Simulation summary

Ag1 Co4 Nb1 (F-43m) | optPBE-vdW | elastic stiffness coefficient c44: 85.70 GPa | largest on-site spin moment: 0.967 μ_B | ν_VRH: 0.310 | aggregate compressional wave velocity VP: 5.475 km s⁻¹ | transverse sound velocity vt of the polycrystalline aggregate: 2.873 km s⁻¹ | Debye temperature from elastic wave velocities: 409.0 K